Calculated properties

MACE-MPA-0 (machine-learned potential) run on Mo₆NbTaTi (space group P312), under biaxial strain of +1.5% in the (0001) plane finished: E_strained − E_unstrained = 7.008 meV per atom, average in-plane normal stress (+ tensile, − compressive) = 4.604 GPa
PET-MAD-S 1.6 (machine-learned potential) run on BaCuTe2 (space group P4/nmm), +0.5% biaxial strain in the (001) plane finished: E_strained − E_unstrained = 0.374 meV per atom, average in-plane normal stress (+ tensile, − compressive) = 0.384 GPa
PET-MAD-S 1.6 (machine-learned potential) run on C₂GaW₃ (space group P6₃/mmc), (0001) in-plane biaxial strain of -2.4%, no out-of-plane cell relaxation finished: E_strained − E_unstrained = 22.38 meV per atom, average in-plane normal stress (+ tensile, − compressive) = -12.38 GPa
vdW-DF-cx run on stannite CdCu₂S₄Sn, uniaxial strain ∥ [100]: +1%, transverse dimensions constant finished: E_strained − E_unstrained = 1.081 meV per atom, uniaxial tensile stress (negative in compression) = 0.866 GPa
PET-OMat-S (machine-learned potential) run on Cr₃Ni (space group Pm-3n), (001) in-plane biaxial strain of +1%, no out-of-plane cell relaxation finished: E_strained − E_unstrained = 3.397 meV per atom, average in-plane normal stress (+ tensile, − compressive) = 4.705 GPa
PET-OMat-S (machine-learned potential) run on AgCd (space group Pm-3m), +0.75% biaxial strain in the (001) plane finished: E_strained − E_unstrained = 0.112 meV per atom, average in-plane normal stress (+ tensile, − compressive) = 0.130 GPa
optPBE-vdW run on PdSe₂ (space group P2₁/c), under biaxial strain of -1% in the (010) plane finished: E_strained − E_unstrained = 1.471 meV per atom, average in-plane normal stress (+ tensile, − compressive) = -0.963 GPa
r²SCAN run on GaO₄V (space group Cmcm), [100] axis strained uniaxially by -1.5% finished: E_strained − E_unstrained = 1.804 meV per atom, uniaxial tensile stress (negative in compression) = -3.253 GPa
PBEsol run on HgMg₂S₂Te (space group P3m1), uniaxial strain ∥ [0001]: +1%, transverse dimensions constant finished: E_strained − E_unstrained = 0.590 meV per atom, uniaxial tensile stress (negative in compression) = 0.755 GPa
r²SCAN run on Al₂In₃PSb₄ (space group Cm), under +3% shear between [010] and [001] finished: E_strained − E_unstrained = 2.157 meV per atom, shear stress = 0.755 GPa
LDA run on wurtzite CdO (space group P6₃mc), [11-20] axis strained uniaxially by -1% finished: E_strained − E_unstrained = 0.207 meV per atom, uniaxial tensile stress (negative in compression) = -0.432 GPa
r²SCAN run on AuF₆V (space group R-3), [0001] axis strained uniaxially by +3% finished: E_strained − E_unstrained = 0.297 meV per atom, uniaxial tensile stress (negative in compression) = 0.410 GPa
PET-MAD-S 1.6 (machine-learned potential) run on ZrTe (space group P-6m2), +3% uniaxial strain along [1-100], other dimensions held finished: E_strained − E_unstrained = 8.959 meV per atom, uniaxial tensile stress (negative in compression) = 3.786 GPa
PET-OMAD-S (machine-learned potential) run on Pd₃Si₄Y₂Zn (space group P-4m2), under biaxial strain of -1% in the (001) plane finished: E_strained − E_unstrained = 0.993 meV per atom, average in-plane normal stress (+ tensile, − compressive) = -0.462 GPa
rev-vdW-DF2 run on PbMgSe2 (space group Pmmn), +4.5% shear strain between [010] and [100] finished: E_strained − E_unstrained = 7.206 meV per atom, shear stress = 1.767 GPa
SevenNet-0 (machine-learned potential) run on ZrSnS2Se2, sheet, -1% biaxial strain in its plane finished: E_strained − E_unstrained = 1.451 meV per atom, average in-plane stress σ2D (+ tensile, − compressive) = -0.580 N/m
PET-OMat-S (machine-learned potential) run on Ta2NbN3 (space group P-6), -1.5% biaxial strain in the (0001) plane finished: E_strained − E_unstrained = 10.79 meV per atom, average in-plane normal stress (+ tensile, − compressive) = -10.02 GPa
PBEsol run on MgSe₄Sn₂Sr (space group Cmmm), under biaxial strain of -1.5% in the (100) plane finished: E_strained − E_unstrained = 4.024 meV per atom, average in-plane normal stress (+ tensile, − compressive) = -1.678 GPa
r²SCAN run on Ca2CdPBi (space group Cmc21), -2.25% uniaxial strain along [100] finished: E_strained − E_unstrained = 3.928 meV per atom, uniaxial tensile stress (negative in compression) = -2.009 GPa
PET-MAD-S 1.6 (machine-learned potential) run on Pb2Zr3O8 (space group C2/m), +1.5% biaxial strain in the (010) plane, other dimensions held finished: E_strained − E_unstrained = 3.095 meV per atom, average in-plane normal stress (+ tensile, − compressive) = 1.984 GPa
CHGNet 0.3.0 (machine-learned potential) run on tetragonal F₂Mg, under biaxial strain of -2% in the (001) plane finished: E_strained − E_unstrained = 4.552 meV per atom, average in-plane normal stress (+ tensile, − compressive) = -3.375 GPa
PET-OMat-S (machine-learned potential) run on Ge₂Ni (space group C2/m), [100] axis strained uniaxially by -1.5% finished: E_strained − E_unstrained = 1.186 meV per atom, uniaxial tensile stress (negative in compression) = -1.638 GPa
vdW-DF3-opt1 run on spinel ZnGa2O4 (space group Fd-3m), -0.8% uniaxial strain along [001] finished: E_strained − E_unstrained = 0.375 meV per atom, uniaxial tensile stress (negative in compression) = -1.114 GPa
LDA run on anti-ReO3 Cu₃N, under biaxial strain of +0.8% in the (110) plane finished: E_strained − E_unstrained = 0.960 meV per atom, average in-plane normal stress (+ tensile, − compressive) = 1.555 GPa